Calculated properties

r²SCAN+rVV10 with HSE06 band edges predicts that the Cu3VS4(110)/Ca2Nb2O7(110) heterojunction has a valence band offset (film relative to the substrate) of 1.42 eV and a conduction band offset (film relative to the substrate) of 0.50 eV.

r²SCAN+rVV10 predicts that BeSe(110)/MoO3(100) has a work of separation of 0.51 J/m², a shortest film–substrate distance of 1.61 Å and an interface dipole Δ of -0.45 eV.

r²SCAN+rVV10 predicts that Ti2AlC(0001)/monoclinic HfZrO4(001) [ferroelectric hafnia (100)] (remark: this method failed a lab check: work of separation) has a work of separation of 3.41 J/m².

r²SCAN predicts that the Rh3Ti/a-Al2O3 interface (remark: a learned potential made the glass; this method failed a lab check: effective work function on HfO₂) has a Φm,eff of 4.451 eV.

r²SCAN+rVV10 with HSE06 band edges predicts that a Mo0.25W0.75S2/WS2 heterobilayer (remark: this method failed a lab check: barrier for holes) has a valence band offset (bottom layer relative to the top layer) of 0.104 eV.

r²SCAN+rVV10 predicts that Immm Nb3B4(101) on R3m InSe(0001) has a shortest film–substrate distance of 2.13 Å and an interface dipole Δ of -1.06 eV.

r²SCAN with HSE06's opening gives amorphous SiO2/predominantly crystalline HfO2 with an oxide layer of 50% lithium and 50% magnesium (remark: a learned potential made the glass) a calculated bandgap (slab calculation) of 4.847 eV.

a dielectric-dependent hybrid+SOC predicts that the LaInO3–Ba0.5Sr0.5ZrO3 heterointerface on LaInO3(001) has a valence band offset (first layer relative to the second layer) of 0.507 eV, a calculated band gap Eg of the first layer of 4.780 eV and a calculated band gap Eg of the second layer of 5.492 eV.